Simulation summary

Within LAK on r2SCAN geometries, a Ga atom (bonded to 5 O; 3.35 Å from the defect) at interstitial H (charge -1; as H on metal; nearest metals In at 1.8 Å, In at 2.0 Å, Ga at 2.4 Å, Ga at 3.3 Å and Ga at 3.6 Å) in amorphous In-Ga oxide (In:Ga = 2:1) (remark: such values missed their lab check; a learned potential made the glass; usually not the lowest form at this charge) is found to have a quadrupole coupling C_Q of ⁷¹Ga of 17.7 MHz.
the aqueous-phase scission of the Si-O linkage by OH⁻ in the Si(CH3)(OH)2-OSiH3 cluster representing an organosilicate low-κ dielectric (no added explicit water, 1 mol L⁻¹ etchant, associative reaction path) was studied in LC-ωPBE-D3(BJ)/SMD//B3LYP-D4 (remark: this method missed its lab check; with so few waters the separated reactants lie too high, so the etchant seems too reactive), where its Gibbs energy of the reactant complex relative to the separated reactants (25 °C) equals -44.9 kJ/mol, its Gibbs energy of the first transition state relative to the separated reactants (Si-O forms, 25 °C) equals 16.3 kJ/mol, its Gibbs energy of the intermediate relative to the separated reactants (adduct, 25 °C) equals -14.5 kJ/mol, its Gibbs energy of the second transition state relative to the separated reactants (Si-O breaks, 25 °C) equals -3.7 kJ/mol and its Gibbs energy of the product complex relative to the separated reactants (25 °C) equals -41.5 kJ/mol.
The etch step (*O)SiF3 + HCl(g) + NH3(g) → *OH + NH3(g) + SiClF3(g) (HCl breaking the last Si-O back bond, with NH3 as the proton's relay; once the site has reacted with 1 HF) on hydroxylated α-quartz SiO2(0001) (9.7 geminal silanols/nm²) (simulation cell of 1.44 nm²) was studied in r2SCAN+rVV10 (remark: the saddle covers only a later part of the step), where its zero-point correction to the transition-state energy (relative to the separated reactants) equals 0.23 eV.
Within rev-vdW-DF2, an ordered monolayer of the phosphonic acid C2H7O3P (R-PO(OH)2 → RPO3H* + ½ H2, R = ethyl) on pristine Rh(111) (remark: not checked against measurements; a small difference, which magnifies errors) is found to have a reaction energy per added molecule (on going from 3.22 to 4.02 per nm², negative if favourable) of -1.7 eV and a reaction energy per added molecule (on going from 4.02 to 4.60 per nm², negative if favourable) of -1.0 eV.
Within HSE06//r2SCAN+rVV10, the removal of one surface atom as ZrCl4(g) on rearranged configuration of clean monoclinic ZrO2(001) after HCl adsorption at 5.6 molecules/nm² (surface area of 1.07 nm² per cell) (remark: not checked against measurements; a rebuilt layer, which a real surface needn't reach; an upper bound) is found to have a removal energy (at the easiest site found, with any ligands taken from the surface) of 2.85 eV.
B on Al's site next to Li on Al's site in wurtzite AlN in P63mc (charge 0, spin 1, about C1 symmetry, nucleus: Al with 4 N at 1.87 to 1.91 Å, 4.73 Å from the atom with the most spin) was studied in HSE06 hybrid DFT (remark: the isotropic part lacks core polarization), where its isotropic ²⁷Al hyperfine coupling a equals -12.9 MHz and its axial ²⁷Al hyperfine coupling b (A∥ = a + 2b) equals 0.53 MHz.
Within PBEsol on HSE06 geometries, the (F_O + La_Hf) complex in monoclinic hafnium(IV) oxide in P2_1/c (charge -1, spin 1/2, on the O site with 3 Hf at a mean 2.08 Å, about C1 symmetry, nucleus: Hf with 7 O at 2.07 to 2.25 Å, 3.17 Å from the atom with the most spin) (remark: hardly checked against measurements for such a metal; this charge is never the stable one; the orbital term is left out, and may be large; the isotropic part lacks core polarization) is found to have an isotropic ¹⁷⁷Hf hyperfine coupling a of -10.9 MHz and an axial ¹⁷⁷Hf hyperfine coupling b (A∥ = a + 2b) of 5.93 MHz.
N-doped amorphous In-Zn-O (one N_O, In:Zn = 5:1) (in place of an O atom that had three In neighbors at 2.04, 2.07 and 2.11 Å, Fermi level at the bottom of the conduction band, with 1/2 N2 and 1/2 O2 as references) was studied in HSE06 hybrid DFT (remark: a learned potential made the glass; not checked against measurements, and a related check on crystals missed; one site in one model; includes a lasting rearrangement of the glass), where its formation energy (charge -1) equals 4.81 eV.
In/Ta-substituted CaTiO3 in the perovskite structure (1 Ti-site In and 1 Ti-site Ta per 8 f.u.) (stress-free P1 cell, most stable ordering found, pseudocubic frame with a ≤ b ≤ c) was studied in r2SCAN+rVV10 (remark: not checked against measurements; the cell is polar, so this may be a frozen ferroelectric's response; includes local shifts around the defects), where its ionic polarization from formal charges equals 8.8 μC/cm².
Within r2SCAN meta-GGA, an O atom (of a hydroxyl; neighbours Zn at 1.92 Å (which has 4 O), In at 2.18 Å (7 O), In at 2.57 Å (6 O); H at 0.993 Å; 0.99 Å from the defect) at an O vacancy holding two H (charge +2; as one H on metal and a hydroxyl; the missing O was bonded to 1 In and 2 Zn; nearest metals Zn at 1.9 Å, Zn at 2.0 Å, In at 2.1 Å, In at 3.3 Å and Ga at 3.4 Å) in amorphous In-Ga-Zn oxide (In:Ga:Zn = 3:1:2) (remark: such values missed their lab check; a learned potential made the glass; the sign means little, as η is near 1) is found to have a quadrupole coupling C_Q of ¹⁷O of -4.93 MHz and a field-gradient asymmetry η of 0.92.
Within r2SCAN+rVV10, (Mg, Si) co-doped layered hexagonal GaN with 16.7% Mg and 16.7% Si on the cation sites, layers held flat (pinned to the wurtzite polymorph's (0001) surface mesh, biaxial in-plane strain of -2%, cation disorder from a single Ga32Mg8Si8N48 SQS) is found to have a volume per cation site of 21.96 Å³, a c/a ratio of 1.700 and a mean in-plane stress (positive if tensile) of -24.5 GPa.
Within ωB97M(2) with measured sublimation enthalpies and rev-vdW-DF2's formation energy of the solid, the formation of solid Ru2Si3 via 2 RuH2(PF3)4(g) + 3 SiCl4(g) + 4 H2(g) → Ru2Si3(s) + 8 PF3(g) + 12 HCl(g) (remark: the same calculation in ωB97M-V missed its lab check) is found to have a reaction enthalpy at 298 K of 10.97 eV.
the reactant complex of the gas-phase protolysis Si(CH3)2(N(CH3)2)(OCH3) + CH3OH → Si(CH3)(N(CH3)2)(OCH3)2 + CH4 (singlet) was studied in r2SCAN-D4//ωB97X-D3(BJ) (remark: not checked against measurements), where its enthalpy at 298 K relative to the separated reactants equals -25.6 kJ/mol.
Within PBEsol ΔSCF on r2SCAN+rVV10 geometries, a C atom (in C9H17N2Zr; bonded to H, 2 C and Zr; one of 5 alike) of the adsorbed product of the step O-H* + ZrCp(NMe2)3 → O-Zr(C5H5)(NMe2)2* + HNMe2 on hydroxylated wurtzite ZnO(0001), with 5.6 bridging OH per nm² (coverage 0.92 per nm²) (remark: its lab check passed, but had no case like this; the slab has an unscreened polarization field; the slab's own field lowers the top's lines by roughly 0.2 eV against the substrate's; the product may have lower forms) is found to have a core-level C 1s binding energy (from the vacuum level of the adsorbate-free surface, calibrated to one measured line) of 287.77 eV.
Within PBEsol on r2SCAN geometries, interstitially incorporated La in amorphous Ru70Ta30 (relaxed from the largest voids, site-averaged) (remark: not checked against measurements; a learned potential made the glass) is found to have a solution energy (against bulk La) of 1.00 eV and a solution energy at the easiest hop's saddle (against bulk La) of 3.42 eV.
A Zn atom (in C2H5Zn; bonded to C, and to 3 Ni of the surface) of the adsorbed product of the step ZnEt2 → ZnEt* + Et* on pristine Ni(111) (adsorption density 1.20 nm⁻²) was studied in r2SCAN ΔSCF on r2SCAN+rVV10 geometries (remark: its lab check passed, but had no case like this; its calibration, in a metal, may not carry over; the product may have lower forms), where its core-level Zn 2p3/2 binding energy (from the Fermi level, calibrated to one measured line) equals 1020.98 eV.
An O atom (bonded to 1 In and 2 Ga at 1.87 to 2.13 Å) in a-InGaO (In:Ga = 1:5) (pristine, quenched model 8) was studied in LAK on r2SCAN geometries (remark: such values missed their lab check; a learned potential made the glass), where its quadrupole coupling C_Q of ¹⁷O equals 4.96 MHz.
Within r2SCAN meta-GGA, a Zn_i center in cubic AlGa3P4 in P-43m (ordered alloy) is found to have a Bader charge of the Zn atom (defect charge +2) of 0.72 e.
Within r2SCAN meta-GGA, oxygen interstitial (O_i) in a-In-Ga-Zn-O with In:Ga:Zn = 1:3:2 (at a site where it rests at charge 0 as a peroxide ion, with O bonded to Ga at 1.94 Å, Ga at 2.12 Å, and O bonded to Zn at 2.02 Å, Ga at 2.16 Å, Zn at 2.19 Å) (remark: a learned potential made the glass; not checked against measurements, and a related check on crystals missed; one site in one model) is found to have a transition level above valence band (0/-2) of 0.08 eV.
the reaction Mo((CH3)3CN)2(N(CH3)2)2* → Mo((CH3)3CN)(N(CH3)2)2* + (CH3)3CN* on Si-terminated tetragonal MoSi2(112) precovered with 4.8 Cl per nm² (in-plane cell area 1.65 nm²) was studied in rev-vdW-DF2 (remark: this method missed its lab check on clean surfaces' barriers; the surface itself rearranges; the layer rearranges into a higher form than its reference, and a lower one may exist; the clean surface was searched harder than the layer; only an estimate, as no saddle converged; it binds differently on the clean surface; the clean surface's value is doubtful), where its energy of the transition state less that on the clean surface, both relative to the gas equals 2.15 eV.
An O atom (bonded to 2 Ga and 1 Zn at 1.83 to 1.88 Å) in a-GaZnO (Ga:Zn = 1:2) (pristine, quenched model 5) was studied in LAK on r2SCAN geometries (remark: such values missed their lab check; a learned potential made the glass), where its quadrupole coupling C_Q of ¹⁷O equals 5.31 MHz.
Within r2SCAN+rVV10//rev-vdW-DF2, Ni(Me-amd)2 adsorbed on Ni/Si-terminated NiSi(111) precovered with 3.9 CH3 per nm² (1.54 nm² cell, Me-amd: N,N'-dimethylacetamidinate) (remark: the same calculation in rev-vdW-DF2 missed its lab check on clean surfaces; the layer rearranges into a higher form than its reference, and a lower one may exist) is found to have an adsorption energy (negative if bound) of -3.52 eV and a change in adsorption energy from the clean surface (positive if weaker) of 1.82 eV.
the reaction Zr(MeCp)* → Zr(cyclo[C(CH2)CHCHCHCH])* + H* on Al-terminated D023-ZrAl3(110) was studied in RPBE//rev-vdW-DF2 (remark: this method puts whole depositions too far uphill), where its reaction energy (each species adsorbed separately) equals 0.44 eV.
an adsorbed H atom on the Si-terminated TaSi2(10-12) surface precovered with 7.9 CH3O/nm² (in-plane cell area 1.53 nm²) was studied in RPBE//rev-vdW-DF2 (remark: the same calculation in rev-vdW-DF2 missed its lab check on clean surfaces; the surface itself rearranges; the layer rearranges into a lower form than its reference; the layer has a lower arrangement that the search missed; the search may have missed a lower arrangement of the layer; may include a further rebuilding of the surface), where its formation energy (against H2(g)) equals -0.19 eV and its change in adsorption energy from the clean surface (positive if weaker) equals 0.03 eV.
Vanadium incorporated on the Ge sublattice in rutile germanium(IV) oxide in P4_2/mnm was studied in DD-RSH-CAM (remark: this method missed its lab check on levels), where its zero phonon line (hole capture at charge -1) equals 3.03 eV, its relaxation energy (hole capture at charge -1) equals 1.02 eV, its mean phonon energy (hole capture at charge -1) equals 91 meV, its lower bound on the Huang Rhys factor (hole capture at charge -1) equals 11.1, its classical barrier to nonradiative capture (hole capture at charge -1) equals 1.00 eV and its emission peak if radiative (hole capture at charge -1) equals 2.02 eV.
zinc blende GaN with Zn on 25% of the cation sites and W on 8.33% of the cation sites (stress-free, one quasi-random Ga32Zn12W4N48 cell) was studied in HSE06 on r2SCAN+rVV10 geometries (remark: not checked against measurements), where its energy relative to the wurtzite phase equals -36.9 meV per formula unit.
The reaction Si-H + HCl → Si-Cl + H2 of one molecule with one Si-H bond in hydrogenated amorphous silicon, with 10% H (modelled as H12Si108) (at one 1.5 Å bond picked for a low product, with the attacked Si bonded to 1 H and 3 Si, and the leaving H to 1 Si) was studied in r2SCAN on r2SCAN+rVV10 geometries (remark: barely checked against measurements; a learned potential made the glass; some cells of the glass have a lower form; probably about 0.2 eV too low, to judge by coupled cluster on molecules), where its transition-state energy (relative to the free gas and the empty glass) equals 1.33 eV.
Within transition-state theory on RPBE//r2SCAN+rVV10, the etch step (*N)2(*NH)Sn(NH2) + HCl(g) → (*N)2(*NH)SnCl + NH3(g) (HCl replacing NH2; Sn in place of the reacting Si atom) on NH2/NH-terminated β-Si3N4(0001) (6.0 NH2/nm², 6.0 NH/nm²) (simulation cell of 1.50 nm²) (remark: r2SCAN+rVV10 missed its lab check on barriers; a higher saddle may lie on the way; the saddle covers only a later part of the step) is found to have a log10 of the rate constant of crossing the barrier in s⁻¹ (from the start of the path, 25 °C) of 11.4.
Within DD-RSH-CAM, a Te_Se center in rock-salt lead monoselenide in Fm-3m (remark: this method missed its lab check) is found to have an only stable charge of 0.00 e.
An O atom (bonded to 1 In, 1 Ga and 2 Zn; 3.83 Å from the defect) at interstitial H (charge -1; as a hydroxyl; nearest metals Ga at 2.6 Å, Ga at 2.7 Å, In at 2.9 Å, Ga at 3.0 Å and Ga at 3.4 Å) in InGaZnO4 in the amorphous state was studied in r2SCAN meta-GGA (remark: such values missed their lab check; a learned potential made the glass; metals trap two of the electrons, and in HSE06 such forms are almost never as stable as charge +1; includes a lasting rearrangement of the glass), where its quadrupole coupling C_Q of ¹⁷O equals 3.77 MHz and its field-gradient asymmetry η equals 0.78.
Within rev-vdW-DF2, the decomposition of chemisorbed or physisorbed CH3CH(CH3)C(CH3)CH3 to surface-bound CH3C(CH3)C(CH3)CH3 and H on Al/Ru-terminated RuAl(110) (remark: not checked against measurements) is found to have a reaction energy (each species adsorbed separately) of -0.63 eV.
An O atom (bonded to 4 In; 3.98 Å from the defect) at interstitial H (charge -1; as a hydroxyl; nearest metals In at 2.6 Å, In at 2.7 Å, Ga at 2.7 Å, In at 2.8 Å and In at 3.0 Å) in amorphous In-Ga-Zn oxide (In:Ga:Zn = 2:1:2) was studied in r2SCAN meta-GGA (remark: not checked against measurements; a learned potential made the glass; it may ionize in a larger cell; metals trap two of the electrons, and in HSE06 such forms are almost never as stable as charge +1; includes a lasting rearrangement of the glass; without the cell's charged background, about 0.2 eV higher per unit of positive charge; with the core hole its sign may differ), where its initial-state O 1s binding-energy shift (relative to its element's mean in the defect-free film) equals 0.13 eV and its initial-state O 1s binding-energy shift (relative to the same atom without the defect) equals 0.27 eV.